Simulation summary

Compound & Space group & System & Theory & Remark & Result \\
\hline
alpha-TiNBr & Pmmn & +0.75% biaxial strain in the (001) plane & DFT (LDA) & - & hole effective mass (harmonic mean over directions) 0.216 m_e; energy relative to the unstrained structure 1.485 meV atom⁻¹; average of the two in-plane principal stresses (tension taken as positive) 1.837 GPa \\
orthorhombic Pb$_{2}$BiVO$_{6}$ & No. 38 & - & DFT-PBEsol & - & m$_{e}$* 0.75 m_e \\
orthorhombic YAlO$_{3}$ & No. 74 & +2% biaxial strain in the (001) plane & DFT-PBEsol & - & longest Al bond length in the first coordination shell 1.950 Å; ε$_{zz}$ (z normal to the (001) plane) -1.121 % \\
W$_{2}$VS$_{4}$Se$_{2}$ & - & freestanding sheet & DFT-PBEsol & doubtful & WF 5.40 eV \\